Relaxed structures from a DFT study of interstitial H in amorphous In-Si-Zn oxide (In:Si:Zn = 3:1:2)

They can include metastable forms and reference structures, such as a clean host or a free molecule. Learned potentials proposed many of the starting structures, and made any amorphous part.

A periodic cell (HIn30O85Si10Zn20, charge +1), relaxed in r2SCAN:
146
Lattice="12.2316 0 0 0 12.2316 0 0 0 12.2316" pbc="T T T"
O 7.323 8.244 0.018
O 5.568 3.528 0.139
Zn 11.04 1.286 0.292
O 11.787 11.538 0.264
O 10.62 3.271 0.394
Si 11.667 4.47 0.444
Zn 3.766 4.601 0.36
O 7.911 5.112 0.41
Zn 8.664 6.89 0.389
Zn 7.921 0.363 0.614
O 3.886 8.992 0.632
O 10.91 9.007 0.634
O 4.893 6.295 0.677
O 1.194 7.231 0.669
O 2.998 2.779 0.775
O 0.824 1.448 0.93
In 4.944 1.743 1.04
O 10.963 5.822 1.01
Zn 1.204 11.115 1.221
O 6.062 12.12 1.235
O 0.759 4.093 1.324
H 6.519 8.898 1.394
O 9.426 1.137 1.526
Si 1.597 2.727 1.609
Zn 9.165 3.096 1.776
In 6.378 4.773 1.771
O 3.11 11.614 1.88
Si 1.055 7.78 2.188
O 1.471 9.363 2.169
O 6.103 9.063 2.272
O 9.023 7.407 2.361
O 4.185 4.652 2.528
O 7.38 3.165 2.606
O 8.678 10.612 2.628
In 4.36 6.719 2.682
In 10.237 9.17 2.8
In 3.576 9.675 2.783
O 2.168 6.928 3.015
O 11.879 7.598 3.007
O 11.404 10.915 2.954
O 4.727 1.864 3.187
O 1.912 2.589 3.19
In 10.38 6.032 3.203
In 6.735 10.979 3.183
In 9.817 0.039 3.323
O 10.232 3.961 3.284
O 6.434 6.201 3.385
Zn 7.412 7.919 3.354
In 3.469 0.331 3.803
O 11.093 1.58 3.996
Zn 0.574 10.66 4.126
O 4.834 10.93 4.073
O 7.746 0.476 4.198
In 3.454 3.746 4.243
O 4.177 8.143 4.155
In 6.555 2.243 4.261
O 1.602 0.063 4.648
Si 10.588 3.014 4.588
Zn 0.771 1.855 4.675
O 2.183 9.646 4.734
O 7.077 9.189 4.794
O 9.901 8.909 4.877
In 2.084 7.569 5.031
Zn 6.421 5.495 5.149
O 5.35 3.822 5.215
O 9.852 6.005 5.253
O 11.903 3.516 5.412
O 3.144 5.629 5.396
O 9.242 2.808 5.523
In 5.261 9.162 5.717
O 9.962 11.766 5.705
O 2.312 2.824 5.841
Zn 8.524 9.943 5.843
O 3.918 0.745 5.92
O 0.069 10.435 6.077
O 5.384 6.868 6.229
In 10.717 7.634 6.247
In 8.42 0.813 6.343
O 0.515 7.153 6.265
O 6.561 1.772 6.4
Zn 9.105 4.614 6.396
In 2.15 10.828 6.495
Si 3.956 6.173 6.687
Si 10.971 11.004 6.744
Zn 5.491 0.009 6.775
Si 2.957 1.71 6.808
O 7.23 11.173 6.843
O 7.235 4.976 6.922
O 4.163 10.391 7.002
Zn 0.101 4.074 7.245
O 3.042 7.392 7.292
O 1.732 0.689 7.351
In 5.669 3.453 7.363
O 10.064 9.821 7.402
O 10.457 4.432 7.861
O 4.37 5.166 7.892
O 11.463 12.011 7.948
O 3.806 2.326 8.028
In 6.642 6.745 8.101
O 5.792 8.674 8.092
O 12.065 2.321 8.208
O 8.599 7.285 8.232
In 1.052 7.384 8.332
O 1.832 9.615 8.312
Si 0.406 0.844 8.37
O 8.857 1.225 8.384
O 11.165 7.394 8.388
Zn 3.791 8.919 8.484
O 5.641 0.2 8.767
O 1.124 5.136 8.768
In 6.422 10.507 8.818
In 10.162 2.732 9.201
In 9.799 5.85 9.234
In 9.756 8.797 9.233
Zn 7.126 1.428 9.332
O 6.037 3.037 9.43
O 1.003 0.21 9.728
Zn 4.56 1.589 9.681
Zn 4.075 5.865 9.726
O 8.328 10.268 9.656
O 8.834 4.164 9.981
In 9.39 12.065 10.05
O 6.047 6.1 10.071
In 0.965 10.324 10.071
O 3.772 7.806 10.175
Si 1.394 4.476 10.269
O 1.53 2.895 10.371
O 0.9 8.145 10.407
O 11.046 10.156 10.43
O 10.739 1.273 10.564
In 6.973 4.316 10.906
O 2.74 5.17 10.933
O 9.818 7.222 10.866
O 5.726 10.087 10.892
O 7.73 0.753 10.992
O 0.017 4.968 11.163
O 4.082 0.86 11.408
In 1.952 1.121 11.373
In 5.427 7.864 11.54
Zn 7.631 9.971 11.559
O 2.19 11.037 11.615
Zn 2.508 8.077 11.689
In 11.689 7.31 11.76
Si 10.74 10.403 12.074
O 9.22 10.978 12.089
In 4.312 11.025 12.176

A periodic cell (HIn30O85Si10Zn20, charge +1), relaxed in HSE06:
146
Lattice="12.2316 0 0 0 12.2316 0 0 0 12.2316" pbc="T T T"
O 7.301 8.256 0.004
O 5.584 3.514 0.152
Zn 11.04 1.292 0.292
Zn 3.777 4.593 0.343
O 11.783 11.532 0.28
O 10.628 3.279 0.423
O 7.861 5.153 0.389
Zn 8.649 6.912 0.389
Si 11.676 4.473 0.454
Zn 7.931 0.387 0.605
O 3.888 9.011 0.609
O 10.904 9.011 0.641
O 4.857 6.303 0.686
O 1.188 7.261 0.677
O 3.01 2.781 0.773
O 0.839 1.458 0.904
In 4.928 1.738 1.041
O 10.981 5.825 1.021
Zn 1.223 11.095 1.2
O 6.076 12.158 1.237
O 0.774 4.095 1.318
H 6.533 8.934 1.372
O 9.434 1.134 1.544
Si 1.607 2.73 1.596
Zn 9.193 3.081 1.834
In 6.38 4.772 1.772
O 3.135 11.604 1.861
Si 1.049 7.789 2.2
O 6.125 9.117 2.246
O 1.489 9.364 2.196
O 9.025 7.411 2.372
O 4.197 4.625 2.538
O 7.398 3.205 2.644
In 4.323 6.674 2.687
In 3.611 9.666 2.727
O 8.684 10.621 2.664
In 10.23 9.176 2.817
O 2.143 6.914 3.023
O 11.872 7.61 3.009
O 11.397 10.903 2.984
O 4.73 1.839 3.19
O 1.914 2.596 3.174
In 10.382 6.044 3.211
In 6.742 11.011 3.164
In 9.83 0.036 3.331
O 10.255 3.976 3.314
Zn 7.384 7.931 3.334
O 6.407 6.209 3.372
In 3.483 0.302 3.799
O 11.084 1.586 4.009
O 4.842 10.913 4.042
O 4.171 8.144 4.095
Zn 0.592 10.651 4.138
O 7.743 0.49 4.2
In 3.459 3.728 4.241
In 6.551 2.245 4.256
O 1.622 0.057 4.622
Zn 0.779 1.845 4.649
Si 10.6 3.02 4.612
O 7.06 9.187 4.796
O 2.193 9.624 4.772
O 9.901 8.905 4.888
In 2.078 7.563 5.028
Zn 6.379 5.51 5.145
O 5.347 3.815 5.212
O 9.883 6.01 5.259
O 11.918 3.504 5.431
O 3.151 5.64 5.386
O 9.258 2.818 5.542
In 5.227 9.175 5.651
O 9.954 11.768 5.719
O 2.343 2.79 5.813
Zn 8.516 9.948 5.832
O 3.921 0.696 5.925
O 0.073 10.46 6.086
O 5.36 6.896 6.235
In 10.732 7.64 6.242
In 8.423 0.823 6.345
O 0.521 7.18 6.272
O 6.572 1.788 6.395
Zn 9.1 4.631 6.401
In 2.152 10.801 6.512
Si 3.946 6.176 6.689
Si 10.967 11.006 6.749
Zn 5.514 0.022 6.783
Si 2.966 1.681 6.792
O 7.242 11.186 6.848
O 7.218 4.998 6.914
O 4.164 10.344 6.984
O 1.727 0.682 7.342
Zn 0.077 4.066 7.269
O 3.023 7.367 7.317
In 5.672 3.46 7.357
O 10.077 9.817 7.408
O 10.438 4.428 7.888
O 4.368 5.156 7.874
O 11.457 12.015 7.95
O 3.817 2.305 8.002
In 6.636 6.753 8.105
O 5.8 8.666 8.146
O 12.056 2.312 8.224
O 8.585 7.275 8.277
In 1.034 7.381 8.338
O 1.833 9.613 8.326
Si 0.404 0.841 8.364
O 8.861 1.224 8.383
O 11.152 7.387 8.376
Zn 3.804 8.896 8.477
O 5.651 0.182 8.77
O 1.109 5.141 8.781
In 6.439 10.498 8.808
In 10.147 2.726 9.206
In 9.762 8.792 9.23
Zn 7.13 1.423 9.328
In 9.786 5.848 9.251
O 6.042 3.033 9.418
O 8.342 10.269 9.647
O 1.002 0.205 9.717
Zn 4.567 1.579 9.665
Zn 4.07 5.864 9.713
O 8.831 4.16 9.997
O 6.037 6.085 10.06
In 0.956 10.32 10.064
In 9.389 12.062 10.053
O 3.779 7.798 10.189
Si 1.39 4.475 10.273
O 1.541 2.898 10.364
O 0.884 8.142 10.405
O 11.051 10.153 10.439
O 10.719 1.274 10.567
In 6.964 4.322 10.898
O 2.74 5.163 10.925
O 9.837 7.224 10.866
O 5.719 10.105 10.885
O 7.736 0.736 10.981
O 0.02 4.959 11.173
O 4.062 0.86 11.4
In 1.943 1.124 11.353
In 5.416 7.863 11.547
Zn 7.621 9.98 11.538
O 2.181 11.033 11.595
Zn 2.503 8.065 11.679
In 11.686 7.32 11.777
Si 10.738 10.403 12.079
In 4.298 11.032 12.14
O 9.22 10.973 12.088

A periodic cell (In30O85Si10Zn20), relaxed in r2SCAN:
145
Lattice="12.2316 0 0 0 12.2316 0 0 0 12.2316" pbc="T T T"
Zn 11.004 1.422 0.243
O 5.575 3.377 0.191
Zn 7.203 9.96 0.15
O 10.612 3.392 0.328
Zn 3.824 4.475 0.306
Zn 8.61 6.828 0.349
Si 11.67 4.572 0.42
O 7.962 4.985 0.441
O 3.85 8.942 0.395
O 11.449 11.648 0.352
Zn 8.051 0.656 0.546
O 4.875 6.252 0.586
O 2.959 2.682 0.749
O 10.814 9.105 0.701
O 1.165 7.377 0.753
O 0.732 1.489 1.013
In 4.843 1.542 1.074
O 10.985 5.899 1.061
O 0.804 4.165 1.201
O 6.434 0.243 1.443
Zn 0.738 11.027 1.425
O 9.527 1.305 1.592
Si 1.56 2.783 1.597
In 6.352 4.776 1.749
O 3.667 11.786 1.662
Zn 9.186 3.268 1.783
O 6.283 9.545 1.889
O 8.988 7.461 2.313
Si 1.109 7.898 2.283
O 1.653 9.452 2.351
In 4.122 9.775 2.351
O 4.174 4.592 2.453
In 4.218 6.639 2.565
O 8.88 10.717 2.686
O 7.496 3.404 2.778
In 10.279 9.2 2.878
Zn 7.22 8.086 2.987
O 11.634 10.9 3.001
O 2.105 6.9 3.097
O 11.901 7.719 3.054
O 1.86 2.81 3.169
In 10.336 6.122 3.241
In 6.912 11.178 3.15
In 10.024 0.111 3.293
O 4.715 1.904 3.298
O 10.348 4.037 3.303
O 6.351 6.306 3.288
In 3.568 0.257 3.8
O 4.289 8.261 3.764
O 11.173 1.649 4.06
O 4.974 10.987 4.067
O 7.902 0.583 4.211
In 6.625 2.294 4.24
In 3.524 3.712 4.207
Zn 0.843 10.569 4.234
O 1.633 0.117 4.253
Zn 0.847 1.869 4.586
Si 10.666 3.098 4.625
O 7.055 9.223 4.6
O 9.927 8.919 4.916
Zn 6.413 5.633 5.082
In 2.028 7.556 5.097
O 2.466 9.582 5.082
O 5.404 3.902 5.184
O 3.226 5.701 5.348
O 9.859 6.047 5.289
O 11.989 3.592 5.44
In 5.157 9.241 5.415
O 9.316 2.861 5.545
O 2.452 2.641 5.725
Zn 8.493 9.944 5.715
O 10.045 11.714 5.726
O 3.793 0.342 6.087
O 0.243 10.55 6.131
In 8.483 0.794 6.305
O 5.385 7.032 6.27
O 0.467 7.203 6.345
O 6.534 1.733 6.352
Zn 9.108 4.647 6.414
In 10.641 7.655 6.388
Si 3.994 6.224 6.679
Si 2.944 1.557 6.797
In 2.35 10.741 6.78
Si 11.057 10.95 6.761
O 7.284 11.126 6.767
Zn 5.595 12.176 6.76
O 7.223 5.012 6.859
O 4.447 10.113 7.185
O 1.641 0.643 7.308
In 5.68 3.45 7.301
Zn 0.082 4.086 7.28
O 3.007 7.351 7.337
O 10.279 9.681 7.413
O 4.405 5.149 7.82
O 10.46 4.448 7.877
O 3.791 2.253 7.964
O 11.43 11.951 8.025
O 12.034 2.29 8.175
In 6.705 6.646 8.18
O 8.665 7.252 8.175
O 8.851 1.262 8.317
Si 0.359 0.814 8.385
In 1.048 7.366 8.41
O 11.186 7.381 8.519
O 1.952 9.632 8.53
Zn 3.896 8.72 8.57
O 5.681 0.138 8.755
O 1.125 5.111 8.773
O 5.876 8.413 8.885
In 6.405 10.414 8.89
Zn 7.115 1.394 9.239
In 10.142 2.729 9.189
In 9.867 5.852 9.3
In 9.654 8.813 9.296
O 5.989 2.984 9.359
O 8.381 10.417 9.42
Zn 4.545 1.538 9.616
O 1.059 0.193 9.709
Zn 4.113 5.642 9.724
O 8.833 4.171 9.951
O 6.057 5.832 10.075
In 9.317 12.113 10.052
O 3.677 7.55 10.173
In 0.822 10.331 10.164
Si 1.324 4.47 10.29
O 1.28 2.892 10.442
O 10.777 1.249 10.507
O 0.85 8.172 10.466
O 10.924 10.179 10.517
In 7.017 4.079 10.947
O 2.735 5.027 10.929
O 9.823 7.223 10.902
O 7.901 1.238 10.974
O 5.708 10.252 10.989
O 12.222 5.113 11.145
O 3.94 0.819 11.275
In 5.495 7.786 11.296
In 1.825 1.148 11.434
Zn 2.486 7.89 11.654
O 1.846 11.097 11.847
In 11.637 7.428 11.851
O 7.402 8.117 11.869
In 3.986 10.969 11.861
Si 10.479 10.464 12.119
O 8.931 10.968 12.069

A periodic cell (In30O85Si10Zn20), relaxed in HSE06:
145
Lattice="12.2316 0 0 0 12.2316 0 0 0 12.2316" pbc="T T T"
Zn 7.206 9.96 0.101
Zn 11.013 1.42 0.245
O 5.583 3.388 0.191
Zn 3.827 4.482 0.303
O 11.468 11.638 0.338
O 10.611 3.393 0.388
Si 11.674 4.567 0.449
O 7.879 5.065 0.401
Zn 8.592 6.87 0.352
O 3.866 8.976 0.36
Zn 8.076 0.639 0.553
O 4.825 6.268 0.59
O 10.83 9.103 0.714
O 2.98 2.688 0.751
O 1.169 7.394 0.77
O 0.756 1.493 0.982
In 4.857 1.553 1.061
O 11.006 5.898 1.089
O 0.817 4.159 1.207
Zn 0.732 11.011 1.417
O 6.459 0.303 1.48
O 9.555 1.268 1.617
Si 1.579 2.778 1.582
O 3.719 11.791 1.623
In 6.355 4.772 1.758
Zn 9.231 3.205 1.88
O 6.347 9.583 1.87
O 8.996 7.47 2.33
Si 1.104 7.913 2.298
In 4.222 9.799 2.281
O 1.626 9.466 2.36
O 4.188 4.596 2.471
In 4.203 6.63 2.572
O 7.503 3.41 2.786
O 8.887 10.72 2.765
In 10.281 9.203 2.899
Zn 7.214 8.095 3.017
O 11.622 10.898 3.009
O 2.105 6.925 3.117
O 11.902 7.718 3.077
In 6.927 11.212 3.145
O 1.87 2.797 3.153
In 10.045 0.103 3.33
O 4.722 1.905 3.294
O 10.361 4.046 3.348
In 10.332 6.129 3.258
O 6.347 6.302 3.279
O 4.347 8.296 3.666
In 3.592 0.253 3.772
O 4.989 10.996 4.033
O 11.178 1.654 4.094
O 1.663 0.089 4.19
O 7.9 0.603 4.229
In 6.621 2.297 4.239
In 3.529 3.692 4.2
Zn 0.878 10.541 4.201
Zn 0.862 1.838 4.555
O 7.01 9.213 4.628
Si 10.684 3.106 4.666
O 9.912 8.912 4.932
Zn 6.375 5.641 5.081
In 1.963 7.504 5.121
O 2.481 9.499 5.111
O 5.396 3.897 5.182
O 3.195 5.695 5.349
O 9.857 6.056 5.298
In 5.089 9.246 5.377
O 12.001 3.608 5.465
O 9.335 2.867 5.575
O 2.457 2.61 5.695
Zn 8.465 9.952 5.692
O 10.036 11.706 5.738
O 3.801 0.332 6.058
O 0.251 10.563 6.093
In 8.479 0.794 6.317
O 5.337 7.028 6.264
O 6.544 1.754 6.35
Zn 9.098 4.657 6.427
O 0.433 7.192 6.379
In 10.623 7.655 6.4
Si 3.961 6.21 6.682
Si 11.069 10.94 6.747
Si 2.955 1.536 6.77
In 2.332 10.706 6.772
O 7.295 11.147 6.778
Zn 5.598 12.186 6.764
O 7.203 5.036 6.863
O 4.409 10.113 7.149
O 1.654 0.631 7.298
In 5.683 3.459 7.295
Zn 0.062 4.084 7.31
O 2.973 7.314 7.365
O 10.331 9.665 7.424
O 4.377 5.125 7.804
O 3.802 2.238 7.93
O 10.438 4.442 7.912
O 11.447 11.945 8.001
O 12.031 2.277 8.184
In 6.689 6.679 8.162
O 8.65 7.245 8.214
O 8.856 1.256 8.321
Si 0.368 0.807 8.367
In 1.018 7.358 8.434
O 11.163 7.356 8.531
Zn 3.894 8.717 8.542
O 1.919 9.621 8.523
O 5.696 0.136 8.751
O 1.104 5.119 8.799
O 5.87 8.45 8.832
In 6.437 10.427 8.897
Zn 7.124 1.409 9.25
In 10.13 2.719 9.191
In 9.836 5.844 9.327
In 9.675 8.801 9.299
O 5.997 2.994 9.351
O 8.409 10.402 9.421
Zn 4.552 1.538 9.589
O 1.05 0.19 9.697
Zn 4.075 5.664 9.692
O 8.826 4.155 9.981
O 6.025 5.858 10.037
In 9.326 12.099 10.052
O 3.683 7.57 10.172
In 0.821 10.328 10.157
Si 1.315 4.471 10.306
O 1.293 2.895 10.442
O 10.754 1.255 10.516
O 0.839 8.167 10.477
O 10.938 10.165 10.523
In 6.984 4.145 10.93
O 2.727 5.033 10.927
O 9.839 7.223 10.917
O 7.892 1.143 10.968
O 5.709 10.292 10.968
O 12.215 5.095 11.17
O 3.929 0.836 11.254
In 5.47 7.767 11.306
In 1.827 1.147 11.408
Zn 2.485 7.903 11.658
O 7.372 8.121 11.821
In 3.985 10.992 11.818
O 1.86 11.096 11.812
In 11.643 7.42 11.874
Si 10.497 10.452 12.121
O 8.954 10.947 12.086

A periodic cell (HIn30O85Si10Zn20, charge +1), relaxed in r2SCAN:
146
Lattice="12.2316 0 0 0 12.2316 0 0 0 12.2316" pbc="T T T"
O 5.522 3.496 0.112
In 4.25 10.964 0.055
Zn 10.989 1.331 0.248
O 11.761 11.557 0.223
O 10.616 3.313 0.292
Zn 3.772 4.633 0.29
Zn 8.777 6.707 0.294
Si 11.636 4.524 0.375
O 7.998 4.898 0.456
O 5.026 6.278 0.507
Zn 7.879 0.471 0.564
O 10.913 9.021 0.633
O 2.934 2.8 0.727
O 1.213 7.343 0.655
O 0.756 1.527 0.93
O 10.922 5.867 0.942
In 4.881 1.758 1.044
O 4.029 8.862 1.138
Zn 1.115 11.067 1.209
O 0.73 4.179 1.266
O 6.054 12.228 1.256
O 9.383 1.241 1.477
H 5.629 9.102 1.492
Si 1.538 2.813 1.6
Zn 9.059 3.25 1.621
In 6.32 4.837 1.733
O 6.549 9.347 1.775
O 3.025 11.67 1.823
Si 0.987 7.802 2.193
O 9.018 7.417 2.259
O 1.338 9.398 2.269
O 4.107 4.772 2.426
In 4.247 6.89 2.393
O 7.306 3.232 2.603
O 8.718 10.68 2.596
In 10.24 9.198 2.776
In 3.341 9.783 2.944
O 11.414 10.954 2.943
O 2.105 6.95 3.01
O 11.812 7.584 2.988
Zn 7.373 7.987 3.097
In 6.757 11.078 3.131
In 9.834 0.104 3.232
O 4.676 1.93 3.207
O 1.872 2.726 3.171
O 10.196 3.985 3.223
In 10.321 6.053 3.189
O 6.337 6.327 3.293
In 3.439 0.405 3.808
O 11.074 1.61 3.947
O 4.82 10.982 4.001
O 4.162 8.147 4.07
O 7.758 0.511 4.176
In 3.461 3.833 4.182
Zn 0.501 10.747 4.227
In 6.569 2.292 4.256
O 1.563 0.143 4.543
Si 10.542 3.036 4.53
Zn 0.751 1.914 4.643
O 7.059 9.262 4.558
O 9.873 8.928 4.835
O 2.195 9.692 4.814
In 2.095 7.57 5.018
Zn 6.342 5.596 5.067
O 5.345 3.872 5.171
O 9.826 6.027 5.237
O 11.87 3.517 5.374
O 3.167 5.67 5.401
O 9.188 2.818 5.454
In 5.266 9.198 5.51
O 2.404 2.725 5.779
Zn 8.512 9.959 5.756
O 10.004 11.781 5.796
O 3.789 0.459 6.045
O 0.136 10.536 6.146
O 0.498 7.248 6.219
In 8.389 0.776 6.309
Zn 9.064 4.621 6.344
O 5.384 6.986 6.287
In 10.667 7.667 6.25
O 6.477 1.707 6.37
In 2.267 10.829 6.584
Si 3.962 6.213 6.702
Si 2.924 1.619 6.826
O 7.186 4.966 6.832
Si 10.995 10.989 6.828
O 7.215 11.068 6.803
Zn 5.504 12.119 6.81
O 4.324 10.172 7.049
Zn 0.04 4.008 7.23
In 5.635 3.436 7.329
O 3.019 7.374 7.349
O 1.674 0.664 7.417
O 10.138 9.724 7.387
O 10.41 4.367 7.803
O 4.375 5.156 7.857
O 3.804 2.253 8.012
In 6.669 6.652 8.107
O 11.479 11.901 8.124
O 12.003 2.247 8.196
O 8.606 7.244 8.161
O 8.825 1.195 8.333
In 1.011 7.358 8.289
O 11.14 7.356 8.34
O 1.935 9.671 8.343
Si 0.384 0.8 8.489
Zn 3.809 8.826 8.575
O 1.081 5.124 8.687
O 5.632 0.079 8.808
O 5.806 8.459 8.777
In 6.42 10.406 8.993
In 10.108 2.688 9.175
In 9.838 5.815 9.173
Zn 7.103 1.361 9.252
In 9.678 8.76 9.262
O 5.997 2.946 9.386
O 8.367 10.32 9.575
Zn 4.546 1.494 9.675
Zn 4.052 5.811 9.722
O 1.084 0.189 9.847
O 8.818 4.15 9.93
O 6.038 5.864 10.001
In 0.928 10.271 10.056
In 9.34 12.049 10.07
O 1.399 2.922 10.248
Si 1.339 4.508 10.197
O 3.73 7.741 10.316
O 0.892 8.098 10.3
O 11.025 10.114 10.441
O 10.755 1.226 10.514
O 9.924 7.143 10.789
In 6.992 4.147 10.903
O 2.712 5.098 10.878
O 7.793 0.986 10.982
O 0.002 5.027 11.105
In 5.658 7.746 11.181
O 5.761 10.074 11.165
O 3.953 0.774 11.404
In 1.919 1.343 11.398
In 11.742 7.353 11.699
O 7.592 7.984 11.716
O 2.232 10.364 11.7
Zn 2.546 8.309 11.758
Si 10.703 10.404 12.061
O 9.164 10.954 12.098
Zn 7.548 9.81 12.229

A periodic cell (HIn30O85Si10Zn20, charge +1), relaxed in HSE06:
146
Lattice="12.2316 0 0 0 12.2316 0 0 0 12.2316" pbc="T T T"
Zn 7.556 9.792 0.028
In 4.262 10.967 0.048
O 5.534 3.488 0.12
O 11.767 11.551 0.248
Zn 10.988 1.341 0.251
O 10.624 3.325 0.31
Zn 3.781 4.637 0.285
Zn 8.789 6.697 0.306
Si 11.641 4.536 0.368
O 7.976 4.9 0.455
O 5.022 6.274 0.513
Zn 7.875 0.475 0.555
O 10.913 9.021 0.644
O 2.946 2.811 0.723
O 1.202 7.375 0.658
O 0.772 1.554 0.903
O 10.928 5.878 0.932
In 4.872 1.758 1.038
O 0.743 4.199 1.244
O 4.023 8.85 1.155
Zn 1.166 11.044 1.151
O 6.051 0.015 1.256
O 9.372 1.249 1.473
H 5.617 9.105 1.504
Si 1.546 2.836 1.583
Zn 9.06 3.261 1.641
In 6.314 4.838 1.738
O 6.53 9.35 1.787
O 3.058 11.65 1.799
Si 0.975 7.823 2.196
O 9.025 7.412 2.285
O 1.324 9.418 2.282
O 4.109 4.784 2.441
In 4.242 6.891 2.39
O 7.305 3.262 2.636
O 8.693 10.684 2.587
In 10.22 9.203 2.791
In 3.335 9.775 2.941
O 2.098 6.976 3.007
O 11.808 7.59 2.991
O 11.356 10.945 2.991
Zn 7.365 7.989 3.102
In 6.747 11.081 3.13
In 9.81 0.109 3.215
O 4.676 1.916 3.197
O 1.866 2.775 3.152
O 10.198 4.001 3.24
In 10.331 6.062 3.209
O 6.325 6.332 3.288
In 3.456 0.39 3.796
O 11.04 1.611 3.947
O 4.816 10.974 3.98
O 4.152 8.142 4.067
O 7.748 0.512 4.177
In 3.459 3.837 4.18
Zn 0.507 10.779 4.215
In 6.559 2.287 4.253
O 1.57 0.174 4.455
Si 10.53 3.036 4.537
Zn 0.746 1.927 4.598
O 7.044 9.273 4.562
O 9.851 8.909 4.843
O 2.205 9.699 4.816
In 2.103 7.579 5.01
Zn 6.305 5.595 5.066
O 5.334 3.862 5.168
O 9.871 6.024 5.253
O 11.862 3.499 5.379
O 3.156 5.679 5.408
O 9.182 2.827 5.46
In 5.255 9.189 5.493
O 2.426 2.702 5.753
Zn 8.511 9.973 5.751
O 9.981 11.765 5.833
O 3.766 0.413 6.043
O 0.158 10.598 6.139
O 0.519 7.308 6.224
In 10.691 7.675 6.243
In 8.378 0.773 6.315
Zn 9.059 4.63 6.349
O 5.365 6.986 6.3
O 6.471 1.708 6.361
In 2.278 10.81 6.593
Si 3.95 6.207 6.715
Si 2.923 1.599 6.807
O 7.172 4.978 6.833
Si 11.009 10.992 6.836
O 7.224 11.08 6.81
Zn 5.499 12.105 6.822
O 4.325 10.149 7.026
Zn 0.01 3.985 7.244
In 5.635 3.434 7.322
O 1.666 0.668 7.41
O 3.011 7.351 7.388
O 10.21 9.694 7.391
O 10.388 4.353 7.829
O 4.369 5.14 7.851
O 3.818 2.226 7.982
In 6.665 6.662 8.105
O 11.481 11.901 8.135
O 11.993 2.239 8.223
O 8.595 7.235 8.202
O 8.822 1.197 8.331
In 0.998 7.335 8.294
O 11.134 7.316 8.324
O 1.954 9.69 8.353
Si 0.387 0.797 8.491
Zn 3.82 8.822 8.572
O 1.077 5.127 8.688
O 5.639 0.052 8.815
O 5.819 8.473 8.772
In 6.454 10.401 9.014
Zn 7.104 1.36 9.246
In 10.089 2.677 9.181
In 9.818 5.806 9.184
In 9.712 8.747 9.252
O 6 2.945 9.378
O 8.407 10.309 9.539
Zn 4.552 1.478 9.658
Zn 4.048 5.822 9.711
O 1.085 0.192 9.849
O 8.813 4.141 9.949
O 6.036 5.87 9.993
In 0.94 10.268 10.048
In 9.339 12.039 10.075
O 1.431 2.934 10.23
Si 1.343 4.516 10.194
O 3.757 7.745 10.328
O 0.888 8.094 10.285
O 10.727 1.225 10.523
O 11.055 10.1 10.457
O 9.939 7.146 10.781
In 6.98 4.163 10.899
O 2.71 5.109 10.873
O 7.775 0.923 10.963
O 0.003 5.02 11.097
In 5.668 7.735 11.191
O 5.768 10.069 11.178
O 3.941 0.776 11.4
In 1.924 1.366 11.382
In 11.743 7.369 11.699
O 7.583 7.969 11.746
O 2.251 10.354 11.68
Zn 2.557 8.302 11.756
Si 10.716 10.4 12.068
O 9.176 10.938 12.087
